Calculated properties

Crystal  Space group  Functional  Average Si-site bond length (4 nearest neighbors) [Å]
Ag₂SiS₃  Cc  DFT (r2SCAN)  2.150